A Cl atom (bonded to B, and to Co of the surface; one of 3 alike) of intact adsorbed BCl3 on bare (0001)-oriented cobalt surface (surface coverage 1.19 nm⁻²) was studied in r2SCAN on r2SCAN+rVV10 geometries (remark: at best metastable, as a reacted form is lower), where its net Bader charge of the chlorine atom in the ground state equals -0.64 e, its net Bader charge of the core-ionized chlorine atom, core-hole charge included equals -0.05 e and its ΔN_Bader of the adsorbate (core-hole state minus ground state, overestimates charge transfer) equals 0.58.